Calculated properties

NpPt (Cmcm, no. 63), +1% biaxial strain in the (001) plane
functional: PBEsol
lattice constant a: 3.950 Å
lattice constant b: 10.39 Å
lattice constant c: 4.171 Å
density: 16.77 g/cm³
mean distance to the nearest neighbour: 2.805 Å
shortest distance from Pt to its first shell of neighbours: 2.805 Å

AgAlSe$_2$ (P$\bar{4}$m2, no. 115), -3% biaxial strain in the (001) plane
functional: HSE06
lattice constant a: 3.827 Å
lattice constant c: 6.566 Å
density: 5.054 g/cm³
mean distance to the nearest neighbour: 2.459 Å
shortest distance from Al to its first shell of neighbours: 2.392 Å
longest distance from Al to its first shell of neighbours: 2.392 Å
observed: unstrained AgAlSe2 (chalcopyrite, I-42d): density = 5.07 g/cm³ (X-ray)